We ran r2SCAN+rVV10 on polar Pca2₁ ZrO$_2$ with cation-site fractions of 3.12% Lu and 3.12% Ta (no applied stress, random alloy modelled by one Zr$_{30}$LuTaO$_{64}$ SQS, single-domain, axis convention: 1 the longest axis, 3 parallel to P on the fluorite-referenced branch) and found that its clamped-ion piezoelectric stress constant e33 is 0.66 C/m2, its ionic contribution to the piezoelectric coefficient e33 is -2.31 C/m2 and its elastic stiffness coefficient C33, clamped-ion contribution is 423 GPa.
We ran r2SCAN+rVV10 on a free-standing Hf$_{0.5}$Zr$_{0.5}$O$_2$ slab (parent phase: monoclinic P21/c, orientation: ($\bar{1}$01), cation layers: 8) (ordered in alternate Hf and Zr planes, both in-plane lattice constants strained by +1.5%, zero adsorbate coverage) (remark: not checked against measurements) and found that its surface energy γ (mean of both faces, relative to the equally strained crystal) is 1.65 J/m2, its energy with respect to strain-free monoclinic bulk (P21/c) is 483.2 meV per cation, its relative energy of the identically strained bulk counterpart (unstrained monoclinic P21/c bulk taken as zero) is 18.2 meV per cation and its magnitude of the vacuum potential step across the slab is 0.00 eV.
When an Au$_{\mathrm{Zr}}$ center in baddeleyite (zirconium(IV) oxide) is calculated with r2SCAN with HSE06 band edges (remark: spin-orbit coupling matters here, and is left out; less sure for a partly filled d or f shell; the host's gap may be too narrow), the trap level E$_t$ − E$_v$ (+/−) is 1.50 eV and the trap depth E$_c$ − E$_t$ (+/−) is 3.71 eV.
When [WO(O$_2$)$_3$]2− in water (roughly pentagonal bipyramidal, singlet, ligand bound by 6 O; ligand, in any protonation state: peroxide) is calculated with B3LYP-D4/C-PCM with no outer waters, the length of the shortest bond between W and the ligand's O is 1.954 Å, the longest bond length from W to the ligand's O is 2.045 Å and the W–O(oxido) bond length is 1.749 Å.